Calculated properties

| Formula | Case | Method | Remark | Easiest single-hop barrier for conversion of metal-bound hydrogen to hydroxyl, charge state +1 [eV] | Lowest E_m for one H jump from metal to metal, charge +1 [eV] |
|---|---|---|---|---|---|
| an O vacancy holding one H in amorphous InGaZnO4 | mean over 3 sites with 2 In + 1 Ga + 1 Zn around the site | HSE06 | a learned potential made the glass; not checked against measurements; in r2SCAN it would probably ionise first at some sites | 1.23 | 1.96 |